First-principles data

A silicon–zinc defect pair (SiGa–ZnGa) in CuAu-type As2GaIn (In and Ga in alternate (001) planes (the real alloy is mostly random), charge 0, atom: As with 1 Si at 2.37 Å, 1 Zn at 2.53 Å and 2 In at 2.64 Å, 2.4 Å from the defect) was studied in DFT-r2SCAN, where its As Bader charge q (ground state) equals -0.79 e and its Bader charge difference Δq of As (defective minus pristine crystal) equals -0.10 e.